ZrHf$_4$N$_5$ (I4/m, tetragonal) by PBEsol → total magnetic moment per atom 0.00 μB per atom
Ga$_4$Ru$_3$Mn$_2$ (P-3m1, trigonal) by r2SCAN → total magnetic moment per atom 0.00 μB per atom
Y4NS3 (I4/mmm) by r2SCAN → total magnetic moment per atom 0.00 μB per atom
Sr2La8SnSi5O26 (P1) by r2SCAN → total magnetic moment per atom 0.00 μB per atom
Pt$_4$Mg$_7$Ca$_3$ (C2/m, monoclinic) by r2SCAN → total magnetic moment per atom 0.00 μB per atom
monoclinic TaBiBa$_2$O$_6$ by r2SCAN → total magnetic moment per atom 0.00 μB per atom
Co$_5$Fe (Cmmm, orthorhombic) by r2SCAN+rVV10 → total magnetic moment per atom 1.97 μB per atom
AcLa$_3$O$_4$Cl$_4$ (Pmm2, orthorhombic) by r2SCAN+rVV10 → total magnetic moment per atom 0.00 μB per atom